Simulation summary

monoclinic hafnium dioxide in P21/c, Nb_Hf-F_i complex, charge -2, spin 1, about C1 symmetry, nucleus: Hf with 7 O at 2.01 to 2.27 Å, 3.37 Å from the atom with the most spin / DD-PBE0 on HSE06 geometries / Voronoi spin population of the atom 0.006 electrons
zinc-blende GaAs in F-43m, S on As's site next to a vacancy of Ga, charge -1, spin 1/2, about Cs symmetry, nucleus: Ga with 4 As at 2.46 to 2.50 Å, 2.47 Å from the atom with the most spin, mean of 2 alike / PBEsol on HSE06 geometries / Voronoi spin population of the atom 0.030 electrons
4H-carborundum in P63mc, Si_C-F_i complex, 4H polytype, charge 0, spin 1/2, on the hexagonal site of C, about Cs symmetry, nucleus: Si with 3 C at 1.84 to 1.86 Å and 1 Si at 2.24 Å, 2.24 Å from the atom with the most spin / r2SCAN on HSE06 geometries (remark: this charge is never the stable one) / Voronoi spin population of the atom 0.208 electrons
diamond cubic Si in Fd-3m, S on Si's site next to Se on Si's site, charge +1, spin 1/2, about C3v symmetry, nucleus: Si with 1 S at 2.29 Å and 3 Si at 2.33 to 2.36 Å, with the most spin, mean of 3 alike / HSE06 (remark: probably depends on the cell's size; sensitive to the k-mesh) / Voronoi spin population of the atom 0.056 electrons / local s-channel spin population (PAW-sphere projection) 0.002 electrons / PAW-sphere p spin population of the atom 0.017 electrons / N_d↑ − N_d↓ in the atom's PAW sphere 0.001 electrons
zinc-blende Si0.5Ge0.5 in F-43m, Co_i center, an ordered alloy, charge 0, spin 3/2, about Td symmetry, nucleus: Si with 4 Ge at 2.41 to 2.44 Å and 1 Co at 2.44 Å, 2.44 Å from the atom with the most spin, mean of 4 alike / r2SCAN on HSE06 geometries / Voronoi spin population of the atom 0.051 electrons
baddeleyite (zirconium oxide), Rh_Zr center, charge 0, spin 1/2, about C1 symmetry, nucleus: Rh with 6 O at 1.90 to 2.21 Å, part of the defect and with the most spin / PBEsol on HSE06 geometries / Voronoi spin population of the atom 0.590 electrons
wurtzite gallium(III) nitride, Au_Ga center, charge 0, spin 1, about Cs symmetry, nucleus: Au with 4 N at 2.12 to 2.20 Å, part of the defect and with the most spin / r2SCAN on HSE06 geometries (remark: the ground state is unsure) / Voronoi spin population of the atom 0.614 electrons
wurtzite AlN in P63mc, O on N's site next to Sc on Al's site, charge 0, spin 1/2, about C1 symmetry, nucleus: Sc with 3 N at 2.02 to 2.13 Å and 1 O at 2.14 Å, part of the defect and with the most spin / r2SCAN on HSE06 geometries / Voronoi spin population of the atom 0.367 electrons
zinc-blende GaP in F-43m, Mg on Ga's site next to interstitial H, charge -1, spin 1/2, about Cs symmetry, nucleus: Ga with 4 P at 2.37 to 2.49 Å, with the most spin / r2SCAN on HSE06 geometries (remark: this charge is never the stable one) / Voronoi spin population of the atom 0.208 electrons